Simulation summary

- a-InGaZnO4, O vacancy (charge +1; the missing O was bonded to 2 In and 1 Ga; nearest metals In at 1.7 Å, Ga at 1.9 Å, In at 2.3 Å, Ga at 3.7 Å and Ga at 3.7 Å): HSE06 (remark: not checked against measurements; a learned potential made the glass) energy above the average of the two neighbouring charge states (positive values indicate a form that is never stable) 1.10 eV
- non-crystalline In–Ga–Zn oxide with [In]:[Ga]:[Zn] = 1:3:6, O vacancy holding one H (charge 0; as H on metal; the missing O was bonded to 1 Ga and 3 Zn; nearest metals Zn at 1.8 Å, Ga at 1.9 Å, Zn at 2.2 Å, Zn at 2.7 Å and Zn at 3.5 Å): HSE06 (remark: not checked against measurements; a learned potential made the glass; it may ionize in a larger cell) energy above the average of the two neighbouring charge states (positive values indicate a form that is never stable) 0.56 eV